Within WC, Br replacing O (site 1 of 2) in h-barium titanate (site fraction 1/18) is found to have a calculated largest energy gap near the Fermi level of 1.902 eV and a calculated energy of the lowest unoccupied state relative to the highest occupied state of 0.000 eV. In experiments on undoped BaTiO3 (P4mm), the band gap is 3.4 eV (bulk).

A neutral Ga vacancy (next to 2 As and 2 Sb) in Ga4AlAs2Sb3 (space group Cm) (30-atom cell) was studied in HSE, where its calculated largest energy gap near the Fermi level equals 0.670 eV and its calculated energy of the lowest unoccupied state relative to the highest occupied state equals 0.000 eV.

LiBi<sub>4</sub>Nb<sub>3</sub>O<sub>14</sub> (space group C2/c) was studied in GW (G0W0 from r2SCAN), where its calculated largest energy gap near the Fermi level equals 4.265 eV and its calculated energy of the lowest unoccupied state relative to the highest occupied state equals 4.265 eV. Experiment gives it a band gap of 3.0 eV.

In replacing Fe in Rb<sub>3</sub>FeO<sub>3</sub> (space group C2/m) (site fraction 1/4) was studied in r²SCAN, where its calculated largest energy gap near the Fermi level equals 1.724 eV and its calculated energy of the lowest unoccupied state relative to the highest occupied state equals 1.724 eV.

Rb2FeI4 (space group P21) was studied in PBEsol0 (remark: doubtful), where its calculated largest energy gap near the Fermi level equals 3.974 eV.

A neutral Te vacancy (site 4 of 6) in Cd<sub>6</sub>HgSeTe<sub>6</sub> (space group R3m) (supercell of 42 atoms) was studied in mBEEF, where its calculated largest energy gap near the Fermi level equals 0.913 eV and its calculated energy of the lowest unoccupied state relative to the highest occupied state equals 0.913 eV.

S replacing Se in tetragonal silver indium selenide (site fraction 1/20) was studied in HISS, where its calculated largest energy gap near the Fermi level equals 1.482 eV and its calculated energy of the lowest unoccupied state relative to the highest occupied state equals 1.482 eV. Experiment gives undoped AgInSe2 (chalcopyrite, I-42d) a band gap of 1.2 eV (direct).

Zn replacing Li in LiTlSSe (space group I2<sub>1</sub>2<sub>1</sub>2<sub>1</sub>) (dopant: Zn, 6.25%) was studied in GGA-PBEsol, where its calculated largest energy gap near the Fermi level equals 0.886 eV and its calculated energy of the lowest unoccupied state relative to the highest occupied state equals 0.000 eV.

Within HSEsol, a neutral Cd vacancy (site 5 of 8) in Cd<sub>8</sub>S<sub>3</sub>Se<sub>5</sub> (space group P3m1) (supercell of 48 atoms) (remark: doubtful: the moment doesn't fit the electron count, so bands are partly filled on this k-mesh) is found to have a calculated largest energy gap near the Fermi level of 1.044 eV, a calculated energy of the lowest unoccupied state relative to the highest occupied state of 0.000 eV, a total spin moment m<sub>s</sub> of the cell of 1 μB and a maximum site-projected spin moment of 0.439 μB.

Cs<sub>2</sub>Ca<sub>2</sub>PAs (space group P4mm) was studied in PBE0, where its calculated largest energy gap near the Fermi level equals 2.998 eV and its calculated energy of the lowest unoccupied state relative to the highest occupied state equals 2.998 eV.

Within GW (G0W0 from r2SCAN), Au replacing Cd in CdGe<sub>2</sub>O<sub>5</sub> (space group P-1) (site fraction 1/4) is found to have a calculated largest energy gap near the Fermi level of 2.628 eV and a calculated energy of the lowest unoccupied state relative to the highest occupied state of 2.628 eV.

Within GGA-PBEsol, TlGeVCl<sub>6</sub> (space group P312) is found to have a calculated largest energy gap near the Fermi level of 1.202 eV and a calculated energy of the lowest unoccupied state relative to the highest occupied state of 0.059 eV.